Computed values

| Compound | Case | Functional | Energy relative to the unstrained structure [meV per atom] | Mean in-plane stress σ_∥ (positive = tensile) [GPa] |
|---|---|---|---|---|
| c-BN | -0.5% equibiaxial strain in (001) | PBE+D3(BJ) | 0.904 | -4.548 |